Calculated properties

Within optB88-vdW//rev-vdW-DF2, the reaction Co(EtCp)2* → Co(cyclo[C(CHCH3)CHCHCHCH])(EtCp)* + H* on Si-terminated CoSi2(111) precovered with 6.1 Co per nm² (1.49 nm² cell) (remark: the same calculation in rev-vdW-DF2 missed its lab check on clean surfaces' barriers) is found to have an activation energy from the adsorbed reactant of 0.49 eV and an ETS − E(gas-phase reactant) of -1.60 eV. the second transition state in the aqueous cleavage of the Ga-O bond of Ga(OH)2(H2O)-OZn(OH)(H2O)2 (a cluster model of an oxide of In, Ga, Zn or Sn, such as IGZO or ITO) by HF with H3O⁺ (3 further explicit waters, etchant at 1 mol/L, its parts already together, a path on which the metal first binds the new group; at this point: Ga-O breaks and 2 H transfers) was studied in B3LYP-D4/C-PCM, where its Ga(central)–O(leaving) bond length equals 2.153 Å and its magnitude of the imaginary frequency ν‡ equals 851 1/cm. Vacancy-trapped fluorine in Pd (Fm-3m) (vacancies in equilibrium, under 1 bar each of HF and H2, if no compound forms) was studied in PBEsol on rescaled r²SCAN geometries (remark: not checked against measurements; run without spin, though r2SCAN would give the crystal moments), where its base-10 logarithm of the solid solubility of fluorine at 100 °C in atoms per matrix atom equals -44.4, its base-10 logarithm of the solid solubility of fluorine at 400 °C in atoms per matrix atom equals -25.6 and its base-10 logarithm of the solid solubility of fluorine at 800 °C in atoms per matrix atom equals -16.7. Within r²SCAN on r²SCAN+rVV10 geometries, a surface Hf atom (bonded to 6 O; 1.5 Å below the adsorbate-free surface's top heavy atom) beside the adsorbed product of the step O-H* + (O)2HfCl2* → (O)3HfCl* + HCl (earlier: HfCl4 binds at O-H and loses Cl as HCl, then the grafted group loses Cl as HCl to another O-H) on hydroxylated monoclinic HfO2(001), with 7.6 bridging OH per nm² (coverage 0.95 per nm²) (remark: the product may have lower forms) is found to have a Bader charge on Hf in the ground state of 2.61 e and a Hf Bader charge (core-hole state, incl. hole charge) of 2.75 e. Within B2GP-PLYP-D3(BJ)//ωB97X-D3(BJ), the gas-phase dissociative ionization e⁻ + MgH(NEt2) → Mg(NEt2)⁺ (rearranged) + H + 2 e⁻ (remark: not checked against measurements) is found to have a thermochemical threshold at 0 K of 9.49 eV. Within GGA-PBEsol, the band of the Hf-N stretch of N bonded to two C and Hf (mixed with the rock of CH3 bonded to N; symmetric N-C stretch of CH3 bonded to N; one mode per cell) at the reacting site after the step O-Hf(C5H5)(NMe2)2* → O-HfH(C5H5)(NMe2)* + MeN=CH2 (earlier: HfCp(NMe2)3 binds at O-H and loses NMe2 as HNMe2) on α-cristobalite SiO2(101) with 4.9 single silanols per nm² (1.6 nm² cell) (remark: the product may have lower forms) is found to have a mean length of the bonds involved in the stretch of 2.000 Å. Within harmonic transition-state theory on optB88-vdW//rev-vdW-DF2, the reaction Ru(acac)2(CO)* → Ru(acac)(CO)* + acac* on Ru(10-15) (acac: acetylacetonate) (remark: the same calculation in rev-vdW-DF2 missed its lab check on barriers; the barrier may be too low, as DFT didn't follow the whole path) is found to have a base-10 logarithm of the forward reaction rate constant in s⁻¹ at 200 °C of 9.3, a base-10 logarithm of the forward reaction rate constant in s⁻¹ at 300 °C of 9.9, a base-10 logarithm of the forward reaction rate constant in s⁻¹ at 400 °C of 10.3 and a log10(k_rev/s⁻¹) at 300 °C, per site at unit coverages of 3.3. Cl-doped cubic ZnS (F-43m) with 6.25% of the S sites substituted (1.6×10²¹ cm⁻³) (periodic array of neutral dopants, at the undoped r2SCAN lattice, no spin-orbit coupling) was studied in LAK on r²SCAN geometries (remark: not checked against measurements), where its electron–dopant scattering potential (rms matrix element × cell volume) for states 1.17 Å⁻¹ apart and 1.21 eV from the band edge equals 42 eV Å³. Within DD-r²SCAN, Br on O's site in bixbyite In2O3 (Ia-3) (net spin 1 μB at charge +2 and 0 μB at charge +1) (remark: such values missed their lab check) is found to have a vertical luminescence energy for conduction-band electron capture, initial defect charge +2 of 1.31 eV. scission of the Sn-O linkage in Sn(CH3)2(OH)-OSn(OH)2CH3, a cluster model for a tin-oxo photoresist, by the HF2⁻ anion in water (3 further explicit waters, etchant at 1 mol/L, a path on which the metal first binds the new group) was studied in r²SCAN-D4/SMD//B3LYP-D4 (remark: this method missed its lab check; includes the metal's uptake of water; the metal may hold too few waters; forms with a further bridge, which can be much lower, were left out), where its ΔG of the product complex vs. separated reactants (25 °C) equals -35.8 kJ mol⁻¹. Within r²SCAN, a La-for-Zr substitution complexed with a F-for-O substitution (LaZr–FO) in zircon-type ZrSiO4 (charge 0) (remark: such values missed their lab check) is found to have an O 1s initial-state CLS (binding-energy scale, perfect-crystal reference) of one atom at a distance of 2.3 Å from the defect centre of -0.16 eV, an average change in oxygen 1s binding energy from its perfect-crystal value for 2 atoms 2.5 Å from the defect center (initial-state approximation) of -0.33 eV, an average change in oxygen 1s binding energy from its perfect-crystal value for 2 atoms 2.6 Å from the defect center (initial-state approximation) of -0.46 eV, an average change in oxygen 1s binding energy from its perfect-crystal value for 2 atoms 3.3 Å from the defect center (initial-state approximation) of 0.20 eV, an oxygen 1s initial-state core-level shift (CLS) in binding energy with respect to the pristine crystal, for the one atom with the lower value among 2 inequivalent types 3.4 Å from the center of the defect of -0.38 eV and an O 1s BE(defective) − BE(pristine), initial state only, single atom, higher-valued of 2 kinds of site at 3.4 Å from the defect centre of -0.32 eV. Within r²SCAN+rVV10//rev-vdW-DF2, the reaction Ru(chd)(CO)2* → Ru(chd)(CO)* + CO* on Al/Ru-terminated RuAl(110) (chd: 1,3-cyclohexadiene) (remark: this method puts whole depositions too far uphill; the slab's lower magnetic state isn't used) is found to have a reaction energy at infinite separation of the adsorbed species of -0.41 eV. A Mg-for-C substitution (MgC) in 3C-SiC (F-43m) (charge +1, 1 unpaired electron, Mg relaxed off the site, like an interstitial beside a vacancy, no free-carrier scattering, 1e20 defects/cm³) was studied in HSE06 (partly with r²SCAN force constants) + T-matrix and Boltzmann transport (remark: the same calculation in r2SCAN missed its lab check on dopants that give free carriers; leaves out scattering by the defect's spin or reorientation; may not be converged in the phonon mesh; rough, as its electronic state depends on the k-points), where its phonon thermal conductivity at room temperature with the defect's mass mismatch but unchanged force constants equals 481 W m-1 K-1. Within binary-encounter-Bethe (BEB) theory on Hartree-Fock orbitals with an ωB97M-V threshold, gaseous B(NH2)3 (name: triaminoborane) (remark: this method missed its lab check) is found to have a maximum total electron-impact ionization cross section of 9.76 Å². Within HSE06 on r²SCAN geometries, a Ga atom (neighbours O at 1.78, 1.79 and 1.94 Å; nearest metal Ga at 2.70 Å; 1.83 Å from the defect) with the most spin in its sphere at an O vacancy with one H 2.1 Å away (charge 0; as H on metal; the missing O was bonded to 3 Ga; the metals nearest to the vacant site are Ga at 1.1 Å, Ga at 1.8 Å, Ga at 3.0 Å, Ga at 3.5 Å and Ga at 3.7 Å) in amorphous Ga2O3 (remark: a learned potential made the glass; this form is never the stable one in HSE06) is found to have a Ns↑ − Ns↓ in the atom's PAW sphere of 0.055 electrons, a p-electron spin moment of the atom within its PAW sphere of 0.089 electrons and a local d spin magnetization in the PAW sphere of 0.022 electrons. Ni at the symmetric Σ5 (210)[001] tilt GB in Mo (bcc) (1.13 solute atoms per nm²) was studied in r²SCAN (remark: this method missed its lab check), where its segregation energy at the most favorable segregation site, referenced to the lowest-energy bulk Mo site (negative means segregation is favorable) equals -1.54 eV. Within HSE06 ΔSCF on r²SCAN+rVV10 geometries, a C atom (bonded to 3 H and C) of intact adsorbed butanal on hydroxylated m-ZrO2(-111) at a bridging OH coverage of 4.5 nm⁻² (coverage 0.75 per nm²) (remark: not checked against measurements; a bond of the surface opens) is found to have a core-level C 1s binding-energy shift (relative to C bonded to 3 H and C in gaseous butanal) of -0.83 eV. Within transition-state theory on rev-vdW-DF2 with r²SCAN+rVV10's prefactor, a single Sb adatom on bare TaC(100) (remark: the same calculation in r2SCAN+rVV10 missed its lab check on barriers) is found to have a hopping rate per path in the easiest direction at 25 °C of 0.00077 s⁻¹, a hopping rate per path in the easiest direction at 100 °C of 0.85 s⁻¹, a hopping rate per path in the easiest direction at 250 °C of 2500 s⁻¹ and a hopping rate per path in the easiest direction at 400 °C of 210000 s⁻¹. Within r²SCAN + transition-state theory, interstitial hydrogen in amorphous indium gallium zinc oxide (In:Ga:Zn = 4:1:1) (174-atom sample no. 4) (remark: a learned potential made the glass; not checked against measurements) is found to have a D(H⁺)/D(D⁺) at 100 °C of 1.4 and a D(H⁺)/D(D⁺) at 200 °C of 1.4. the reaction Ir(MeCp)(cod)* → Ir(cyclo[CCH2CH2CHCHCH2CH2CH])(MeCp)* + H* on Ir(211) precovered with 7.7 NH per nm² (1.82 nm² cell, cod: 1,5-cyclooctadiene) was studied in RPBE//rev-vdW-DF2 (remark: any barrier to entering the layer is left out; DFT didn't follow the whole path), where its ETS − E(gas-phase reactant) equals 4.26 eV. An O atom (bonded to 2 Ga and 1 Zn; 2.39 Å from the defect) at interstitial H (charge +1; as a hydroxyl; nearest metals Ga at 2.4 Å, Ga at 2.4 Å, Ga at 2.4 Å, Ga at 2.5 Å and Ga at 2.9 Å) in a-GaZnO (Ga:Zn = 5:1) was studied in HSE06 on r²SCAN geometries (remark: such values missed their lab check; a learned potential made the glass), where its nuclear quadrupole coupling constant C_Q of ¹⁷O equals 5.85 MHz. gaseous GaBr3(thf) (name: tribromo(tetrahydrofuran)gallium) was studied in binary-encounter-Bethe (BEB) theory on G0W0 levels//ωB97X-D3(BJ) (remark: not checked against measurements), where its Maxwell-averaged electron ionisation rate coefficient ⟨σv⟩ at Te = 2 eV equals 8e-16 m³/s, its Maxwell-averaged electron ionisation rate coefficient ⟨σv⟩ at Te = 3 eV equals 6.6e-15 m³/s, its Maxwell-averaged electron ionisation rate coefficient ⟨σv⟩ at Te = 5 eV equals 4.1e-14 m³/s and its Maxwell-averaged electron ionisation rate coefficient ⟨σv⟩ at Te = 10 eV equals 2e-13 m³/s. Within transition-state theory on r²SCAN+rVV10, one HF molecule in amorphous GeSe2 (at one cell's bottleneck, in a ring of 10 Ge and 10 Se atoms, centred 2.55 Å from the nearest atom of the undisturbed glass, closest contact H to Se 2.11 Å) (remark: not checked against measurements; a learned potential made the glass; may hold only below about 10^4 Pa; uncertain by an order of magnitude or more; a real film may be far more permeable) is found to have a log₁₀ gas permeability in mol·m/(m²·s·Pa), that cell, dilute limit, 25 °C of -15.1. F at the Σ19 (116)[1-10] symmetric tilt grain boundary in bcc W (one solute atom per 0.62 nm²) was studied in RPBE (remark: only its sign in r2SCAN was checked against measurements), where its free-surface minus interface segregation energy per solute atom (Rice-Wang, negative = embrittling), with the most stable site on either fracture surface equals -3.55 eV.